Calculations on Pt7RhO15F (R3) with B3LYP yield a net magnetic moment μ of 0.0 μ_B/atom.
Calculations on Bi4Mn6O19 (I23) with SCAN yield a net magnetic moment μ of 0.6 μ_B/atom.